Simulation summary

| formula | case | theory | remark | quadrupole coupling C_Q of ¹⁷O [MHz] |
|---|---|---|---|---|
| a-InGaZnO4 cooled at a rate of 3 × 10¹² K/s | O atom (bonded to 1 In, 1 Ga and 2 Zn at 1.86 to 2.15 Å), pristine, quenched model 3 | r2SCAN with semicore states | such values missed their lab check; a learned potential made the glass | 2.83 |